First-principles data

K3GdSi2O7 [#193] / r2SCAN meta-GGA / magnetic moment 0.54 μB/atom
SrV6O11 [#63] / r2SCAN+U / magnetic moment 0.33 μB/atom
spinel Cu2GeO4 / r2SCAN meta-GGA / magnetic moment 0.00 μB/atom
MgZnMoO4 [#74] / r2SCAN+U / magnetic moment 0.00 μB/atom